DFT results

In4NPAs2 (Pm), -2.4% uniaxial strain along [010] by GGA-PBE => d_max from In to its first coordination shell 2.642 Å, mean transverse strain ε_trans 0.704 %
Y2GaVO7 (Cm) by SevenNet-l3i5 (machine-learned potential) => softest optical mode frequency at q = 0 (negative if unstable) 105.3 cm^-1
TaWAs2Cl2 (P-6m2), at 6 GPa by PBE+D3(BJ) => mean density of states in a window of roughly ±0.2 eV centred on EF 0.487 states/eV per atom
W2CrOsO12 (Imm2) by GGA-PBE => mean atomic volume 13 Å³/atom
Hf2Cd (I4/mmm) by GGA-PBE (remark: doubtful) => orientationally averaged unscreened plasma frequency 3.647 eV, unscreened plasma frequency along c 3.354 eV
MoSSe (Cm), at 0.5 GPa by PET-OMAD-S+D3(BJ) (machine-learned potential) => mean atomic volume 17 Å³/atom
NiSnAs2 (R3m), +2% uniaxial strain along [11-20] by PET-OMAD-S (machine-learned potential) => mean atomic volume 22 Å³/atom
Pd2Ni2GeSi3 (Pm), +3% biaxial strain in the (001) plane, other dimensions held by SevenNet-l3i5 (machine-learned potential) => ΔE vs. the undeformed cell 24.42 meV per atom, direction-averaged in-plane stress σip (positive for tension) 8.656 GPa
HfTi3O8 (C2/m), +0.8% uniaxial strain along [001] by HSE06+D3(BJ)-ATM => calculated smallest valence-to-conduction band gap at the same k-point 3.456 eV
LiSrP (P-62m), on the lattice of LiBaP by GW (G0W0 from PBE) => calculated E_gap 2.2 eV
NbPt2Te6 (C2/m) by GGA-PBEsol => theoretical density 9.027 g/cc, mean nearest-neighbour (NN) spacing 2.709 Å, a 20.47 Å, unit cell dimension b 3.932 Å, cell parameter along the c axis 5.707 Å, conventional unit-cell parameter β 90.16 deg
Ti3VSi3Ge (Pm) by PET-OMat-S (machine-learned potential) => softest optical mode frequency at q = 0 (negative if unstable) 139.5 cm^-1